Simulation summary

With HSE06, we obtain for the (010) surface plane of Zr3Ni2Si4 (zirconium nickel silicide) (space group #12) (film 7.8 angstroms in thickness) a N(E) within ~0.2 eV of EF of 0.295 states/eV per atom.

With r2SCAN+rVV10, we obtain for the neutral tellurium vacancy (site 2 of 4) in MoVTe4 (molybdenum vanadium telluride) (space group #164) (cell size N_atoms = 36) a calculated energy of the lowest unoccupied state relative to the highest occupied state of 0.084 eV.

With TASK, we obtain for the wolframite-type magnesium molybdate(110) surface (space group #13) (film 3.6 angstroms in thickness) an ionization energy of 7.3 eV.

Calculations on PbCdSn2TeSe3 (space group #47) with HSE06 yield a calculated VBM–CBM gap of 0.0 eV.